Formula & Symmetry & System & Functional & Remark & Highest optical phonon frequency at Γ [1/cm] \\
\hline
W3ZrTi2N6 & P4/mmm & - & PET-OMat-S (machine-learned potential) & without LO-TO splitting & 622 \\
ZnCd2Se3 & No. 156 & -1% axial strain in the [0001] direction & HSE06 hybrid DFT & without LO-TO splitting & 233 \\
Au3AgCu2 & P4/mmm & - & HSE06 hybrid DFT & without LO-TO splitting & 184 \\
SrMoF6 & No. 87 & -1% axial strain in the [110] direction & DFT (PBEsol) & without LO-TO splitting & 636 \\